Computed values

Task: estimate the r²SCAN result for In substituting for Al (site 1 of 2) in Ga3Al4P7 in Imm2 (1 in 8).
Answer: a 3.888 angstrom, unit-cell edge length b 27.22 angstrom, c 5.490 angstrom, mean distance between the dopant and its 4 nearest neighbours 2.522 angstrom and change in average atomic volume 1.577 %